crystal, symmetry, case, functional, remark, result
Ti_Mo-V_Se defect pair in a free-standing 2H-MoSe2 monolayer, -, -, rev-vdW-DF2, such values missed their lab check, transition level above valence band (+1/0) -0.16 eV; transition level below conduction band (+1/0) 1.65 eV; transition level relative to the vacuum level (+1/0) -5.69 eV; transition level above valence band (0/-1) 0.59 eV; transition level below conduction band (0/-1) 0.90 eV; transition level relative to the vacuum level (0/-1) -4.94 eV
"Sn-doped m-HfO2 (P21/c), 6.25 cat% Sn", -, "clamped to the polar phase's (111) plane at 0% biaxial strain, in its own lowest orientation, one quasi-random Hf30Sn2O64 cell", HSE06 on r2SCAN+rVV10 geometries, not checked against measurements; the monoclinic phase is strongly distorted, calculated band gap (counting any defect levels) 5.79 eV
InGaZnO4 in a low-density amorphous state at 4.75 g/cm³, -, "O atom (bonded to 2 Ga and 1 Zn at 1.89 to 1.96 Å), defect-free, quenched sample 5", LAK on r2SCAN geometries, such values missed their lab check; a learned potential made the glass, quadrupole coupling C_Q of ¹⁷O 3.07 MHz
amorphous ternary oxide containing indium and gallium in a mole ratio of 2 to 1, -, "O atom (bonded to 2 In and 1 Ga at 1.84 to 2.21 Å), defect-free, quenched sample 2", HSE06 on r2SCAN geometries, such values missed their lab check; a learned potential made the glass, quadrupole coupling C_Q of ¹⁷O 6.29 MHz
gas-phase reaction Rh(acac)(C2H4)2 → Rh(C2H4)2 + acac, -, acac: acetylacetonato, CCSD(T)//PBE0-D3(BJ), not checked against measurements, bond dissociation enthalpy at 298 K 381.3 kJ/mol
bare Si(100) p(2x2) slab with tilted dimers, -, "one impact of a neutral 50 eV Ar atom, incident along the normal, aimed at a point 0.1 Å from the highest Si atom, on a line that passes 0.10 Å from Si at the top and 1.82 Å from Si 1.4 Å below the top, slab at 0 K, at the moment of the greatest force on the projectile", r2SCAN molecular dynamics, "one trajectory, not a mean", "force on the projectile 80.7 eV/Å; distance from the projectile to the nearest Si atom 1.35 Å; depth of the projectile (below the host's highest atom, negative above it) -1.08 Å; kinetic energy of the projectile 16.67 eV"
"hydroxylated α-cristobalite SiO2(101) (single silanols, 4.9 OH/nm²)", -, "C atom (in C12H31AlN3; bonded to 3 H and C; 1.6 Å above the adsorbate-free surface's top heavy atom; one of 3 alike) of reacted Al(NEt2)3 (turned into C12H31AlN3 (with H from the slab, on O)), coverage 0.61 per nm²", HSE06 ΔSCF on r2SCAN+rVV10 geometries, not checked against measurements; other products may be lower, core-level C 1s binding-energy shift (relative to C bonded to 3 H and C in gaseous Al(NEt2)3) -0.06 eV
HCO adsorbed on Ru(0001) precovered with 1.3 PhEt per nm², -, "1.59 nm² cell, PhEt: ethylbenzene", rev-vdW-DF2, an adsorbed state may be short-lived, shortest bond from adsorbate C to surface Ru 1.97 Å; shortest bond from adsorbate O to surface Ru 2.15 Å; C-H bond length within the adsorbate 1.11 Å; C-O bond length within the adsorbate 1.28 Å
clean (-111)-oriented monoclinic ZrO2 surface, -, "S atom (bonded to H and C, and to Zr of the surface; donating an H bond to O) of intact adsorbed EtSH, coverage 0.75 per nm²", r2SCAN ΔSCF on r2SCAN+rVV10 geometries, not checked against measurements, core-level S 2p3/2 binding-energy shift (relative to S bonded to H and C in gaseous EtSH) -0.87 eV; initial-state part of the S 2p3/2 shift (relative to S bonded to H and C in gaseous EtSH) 0.85 eV; final-state (screening) part of the S 2p3/2 shift (relative to S bonded to H and C in gaseous EtSH) -1.72 eV
the aqueous oxidation of the Si-Si bond of SiH2(OH)-SiH2SiH3 (a cluster model of silicon) by H2O2, -, "3 further explicit waters, etchant at 1 mol/L, multistep oxidation", DLPNO-CCSD(T)/CBS//B3LYP-D4 plus ωB97M-V/SMD solvation, this method missed its lab check; the change with temperature is unreliable, "log10 of the Eyring rate per bond in s⁻¹ (80 °C, 1 mol/L of etchant) -4.7"
NiSi, Pnma, "silicon atoms randomly occupying nickel lattice sites, 6.2 per 100 lattice sites, or 12% of the Ni sites, atoms at rest, averaged over directions", PBEsol + Kubo-Greenwood, "not checked against measurements; a cell changed shape, which a film might not allow", residual resistivity 78.8 μΩ cm; residual resistivity per defect concentration 13 μΩ cm per % of sites
4H-SiC, -, "V_C–V_C complex, on the quasi-cubic site of C and the quasi-cubic site of C, net spin 1 μB at charge +1 and 0 μB at charge 0", HSE, such energies were too low in their lab check, vertical emission energy if radiative (electron capture at charge +1) 0.95 eV; vertical photoionization energy (electron release from charge 0) 1.93 eV; vertical emission energy if radiative (hole capture at charge 0) 1.21 eV; vertical photoionization energy (hole release from charge +1) 2.19 eV
dipolar dissociation (DD) channel e⁻ + CoOBr → Br⁻ + [CoO]⁺ + e⁻ (gas phase), -, -, PBE0-D3(BJ)//ωB97X-D3(BJ), not checked against measurements, thermochemical threshold energy at 0 K 8.89 eV
W on Zr's site in free-standing monolayer 1T-ZrS2, -, -, r2SCAN+rVV10, such values missed their lab check, transition level above valence band (+2/+1) 0.29 eV; transition level below conduction band (+2/+1) 1.25 eV; transition level relative to the vacuum level (+2/+1) -6.51 eV; transition level above valence band (+1/0) 0.72 eV; transition level below conduction band (+1/0) 0.81 eV; transition level relative to the vacuum level (+1/0) -6.08 eV
InAs, -, -, GGA-PBEsol, the host's gap nearly or wholly closes in this functional, stretching force constant between As and In (the 4 nearest In) 5.2 eV/Å²
bare TiSi2(001) in the C54 phase, -, "reaction Hf(NMe2)4 → C8H23HfN4* + H* (by C-H scission; Hf(NMe2)4 = tetrakis(dimethylamido)hafnium) at a full inhibitor layer of butylphosphonic acid (bound by BuPO3H2 → PC4H10O3* + H*; 3.8 per nm²), 1.57 nm² cell", r2SCAN+rVV10, an unconfirmed saddle; the slab has a lower form, reacting C-H distance at the transition state 1.71 Å; reacting H-Ti distance at the transition state 1.98 Å; reacting C-Si distance at the transition state 5.37 Å
SiMe3(OEt) adsorbed on bare Mo(110), -, "coverage 0.89 per nm², intact", r2SCAN+rVV10, this method missed its lab check, adsorption energy (negative if bound) -1.13 eV
SiICH3 adsorbed on Cu(111), -, -, rev-vdW-DF2, "this method missed its lab check; some starts fell apart, so it may be short-lived", "formation energy (against CH4(g), SiH4(g), HI(g) and H2(g)) 0.72 eV"
the gas-phase dissociative ionization e⁻ + NCl2Br → NCl2⁺ + Br + 2 e⁻, -, -, PBE0-D3(BJ)//ωB97X-D3(BJ), not checked against measurements, thermochemical threshold energy at 0 K 11.03 eV
Σ5 (310)[001] symmetric tilt grain boundary in bcc V, -, -, PBEsol + Landauer transport, the same calculation in r2SCAN missed its lab check; its magnetic state is unsure, specific resistance of one spin channel alone (spin up) 1.04 fΩ m²; specific resistance of one spin channel alone (spin down) 1.04 fΩ m²
gas-phase dissociative electron attachment e⁻ + MoMe(CO)2 → MoMe(CO)⁻ + CO, -, -, CCSD(T)//ωB97X-D3(BJ), not checked against measurements; some of this molecule's thresholds have a large triples correction; a ground state's spin is unsure, thermochemical threshold energy at 0 K 0.68 eV
reaction W(C6H6)2(g) + 5 SiH2I2(g) → WSi2(s) + 3 SiI2(g) + 6 C2H2(g) + 3 H2(g) + 4 HI(g), -, -, ωB97M(2) with measured sublimation enthalpies and rev-vdW-DF2's formation energy of the solid, the same calculation in ωB97M-V missed its lab check, reaction enthalpy at 298 K 16.82 eV
β-Si3N4, P63/m, "Au on Si's site, net spin 2 μB at charge +1 and 1 μB at charge 0", HISS, the spin is unsure; such values missed their lab check, vertical emission energy if radiative (electron capture at charge +1) 5.25 eV; vertical photoionization energy (electron release from charge 0) 6.58 eV; vertical photoionization energy (hole release from charge +1) 1.38 eV
"single K atom on unsupported monolayer hexagonal BN with a one-ring, six-atom pore", -, -, rev-vdW-DF2 on r2SCAN+rVV10 geometries, not checked against measurements; the saddle is unconfirmed; leaving the opening costs more, barrier to pass through the sheet from where it lands 0.00 eV
F_O in amorphous In-Ga oxide (In:Ga = 1:2), -, "at an O site originally bonded to Ga at 1.81 Å, Ga at 1.86 Å, In at 2.06 Å, Fermi level at the conduction band minimum, against ½F2 and ½O2", HISS, a learned potential made the glass; not checked against measurements; one site in one model, formation energy (charge +1) 0.25 eV
isolated neutral Ti–Co atom pair, -, "lowest electronic state found, relative to the separate atoms", scalar-relativistic CCSD(T), not checked against measurements, interaction energy (1.4 Å apart) 2.652 eV
Nb(CH3)3Cl(ads) → Nb(CH3)2Cl(ads) + CH3(ads) on NbSi2(10-12) with Si termination, -, -, harmonic transition-state theory on optB88-vdW//rev-vdW-DF2, "the same calculation in rev-vdW-DF2 missed its lab check on barriers; the path may rise further; the barrier may be too low, as DFT didn't follow the whole path; only an estimate, as no saddle converged", log10 of the forward rate constant in s⁻¹ (200 °C) 12.0; log10 of the forward rate constant in s⁻¹ (300 °C) 12.1; log10 of the forward rate constant in s⁻¹ (400 °C) 12.1
bare tungsten(110), -, "reaction Ru(tmm)(CO)3 → Ru(tmm)(CO)3* (between the inhibitors; Ru(tmm)(CO)3 = tricarbonyl(trimethylenemethane)ruthenium) at a full inhibitor layer of ethanol (bound by EtOH → C2H5O* + ½ H2; 6.7 per nm²), less one molecule per cell,, 1.48 nm² cell, gas at 10 Pa", transition-state theory on r2SCAN+rVV10, "not checked against measurements; a structure isn't fully relaxed; from a constrained structure, not a true saddle; the inhibitors move aside, over an unknown barrier; the reference layer relaxed to a lower form; the top may be a constrained point on the way into the layer; with estimated vibrations", "log10 of the net rate per site in s⁻¹, ignoring competing reactions (150 °C) -10.4; log10 of the net rate per site in s⁻¹, ignoring competing reactions (250 °C) -9.0; log10 of the net rate per site in s⁻¹, ignoring competing reactions (350 °C) -8.0"
Si2N2O, Cmc21, "Al on Si's site, charge 0, spin 1/2, about C1 symmetry, nucleus: O with 1 Si at 1.59 Å and 1 Al at 1.69 Å, 2.88 Å from the atom with the most spin", HSE, -, isotropic ¹⁷O hyperfine coupling a 0.23 MHz; axial ¹⁷O hyperfine coupling b (A∥ = a + 2b) -2.83 MHz; quadrupole coupling eQVzz/h of ¹⁷O -3.33 MHz; field-gradient asymmetry η 0.04; net spin on the atom (in its Voronoi cell) 0.014 electrons; net p spin on the atom (in its PAW sphere) 0.013 electrons
single Ir atom adsorbed on a free-standing 1H-MoS2 monolayer containing one substitutional Nb at one Mo site, -, -, RPBE on r2SCAN+rVV10 geometries, the same calculation in r2SCAN+rVV10 missed its lab check, "binding energy (at its deepest site, against the free atom, positive if bound) 3.28 eV; energy relative to the free atom (at the transition state for passing through) 0.15 eV; energy relative to an adatom on the pristine sheet (at its deepest site) -0.83 eV; energy relative to an adatom on the pristine sheet (at the transition state for passing through) 2.59 eV"
"m-HfO2(-111) surface with mixed hydroxylation, 2.3 bridging and 2.3 terminal OH per nm²", -, "reaction O-Hf(C5H5)(NMe2)2* + H2O → O-Hf(C5H5)(NMe2)(OH)* + HNMe2 (co-reactant's ligand exchange; following O-H* + HfCp(NMe2)3 → O-Hf(C5H5)(NMe2)2* + HNMe2; the grafted Hf is bonded to two O of the surface), 1.31 nm² cell", transition-state theory on r2SCAN+rVV10, this method missed its lab check on barriers; a higher saddle may lie on the way; the barrier may be largely the molecule's release from another site, "log10 of the rate of crossing the barrier in s⁻¹ (from the gas at 1 Torr, per free site, 300 °C) -5.1; log10 of the rate of crossing the barrier in s⁻¹ (from the gas at 1 Torr, per free site, 400 °C) -4.1; log10 of the rate constant of crossing the barrier in s⁻¹ (from the adsorbed state, 100 °C) -14.5; log10 of the rate constant of crossing the barrier in s⁻¹ (from the adsorbed state, 200 °C) -8.8; log10 of the rate constant of crossing the barrier in s⁻¹ (from the adsorbed state, 300 °C) -5.1; log10 of the rate constant of crossing the barrier in s⁻¹ (from the adsorbed state, 400 °C) -2.4"
(203)/[010] STGB in C11b MoSi2, -, -, LAK + Landauer transport, "the same calculation in r2SCAN missed its lab check on pure metals' clean boundaries; sensitive to the cell, as the crystal has few channels", specific resistance 17.5 fΩ m²; mean electron reflection probability 67.3 %; Landauer conductance per area 0.03843 ×10¹⁵ S/m²